First-principles data

A neutral vacant aluminum site (site 4 of 4) in Ga4Al4As7Sb in Cm, no. 8 (supercell size: 32 atoms) was studied in LDA (remark: doubtful), where its net spin magnetisation per cell equals 0.222 μB and its maximum local spin moment equals 0.043 μB. B substituting for Ge in thortveitite-type Sc2Ge2O7 in C2/m (1 in 6) was studied in PBEsol, where its net spin magnetisation per cell equals 1 μB and its maximum local spin moment equals 0.395 μB. Within PBEsol, a neutral native iodine interstitial in BeCu2I4 in I-42m, no. 121 (supercell size: 35 atoms) (remark: doubtful) is found to have a net spin magnetisation per cell of 0.333 μB and a maximum local spin moment of 0.058 μB. A neutral I vacancy in CrI3 in P-31m (24-atom cell) was studied in optB88-vdW, where its net spin magnetisation per cell equals 19 μB and its maximum local spin moment equals 3.399 μB. A silicon substitutional on bismuth in MnBiSe2I in C2/m, no. 12 (doped with 16.7% silicon) was studied in r2SCAN (remark: not the ground state), where its net spin magnetisation per cell equals 29 μB and its maximum local spin moment equals 4.581 μB. Within rVV10, a vanadium substitutional on chromium in chromium pentafluoride in Pbcm, no. 57 (site fraction 1/4) is found to have a net spin magnetisation per cell of 3 μB and a maximum local spin moment of 0.819 μB. A neutral copper-on-ruthenium antisite in RuNi6Cu in P4/mmm, no. 123 (supercell size: 32 atoms) was studied in vdW-DF2 (remark: doubtful), where its net spin magnetisation per cell equals 6.536 μB. A neutral vacant phosphorus site in CdSnPAs in P1, no. 1 (supercell size: 32 atoms) was studied in r2SCAN+D3(BJ) (remark: doubtful: the moment doesn't fit the electron count, so bands are partly filled on this k-mesh), where its net spin magnetisation per cell equals 0.833 μB and its maximum local spin moment equals 0.091 μB.